Compound  Symmetry  Theory  Result
P1 S2 Sc1 Se2  P-1, triclinic  r2SCAN+rVV10  mean Bader basin volume (Sc) 10.8 Å³; mean Bader basin volume (P) 12.0 Å³; mean Bader basin volume (Se) 29.8 Å³; mean Bader basin volume (S) 30.0 Å³
La1 Mo1 O6 Sr2  P2_1/c, monoclinic  r2SCAN+U  distance to the next valence band of its spin 0.00 eV